DFT results

## VMoSi₃C₅ in P3m1, No. 156
PET-MAD-S 1.6 (machine-learned potential) results
polycrystalline shear modulus in the Voigt-Reuss-Hill approximation: 106.7 GPa
Young's modulus (Voigt–Reuss–Hill average): 274.1 GPa
elastic stiffness c11: 382.0 GPa
elastic stiffness c12: 113.1 GPa
elastic stiffness c13: 120.0 GPa
elastic stiffness c33: 438.9 GPa

## Cs3CrO8 in I-42m
SevenNet-0+D3(BJ) (machine-learned potential) results
polycrystalline shear modulus in the Voigt-Reuss-Hill approximation: 8.47 GPa
Young's modulus (Voigt–Reuss–Hill average): 22.91 GPa
elastic stiffness c11: 43.74 GPa
elastic stiffness c12: 24.61 GPa
elastic stiffness c13: 16.46 GPa
elastic stiffness c33: 34.25 GPa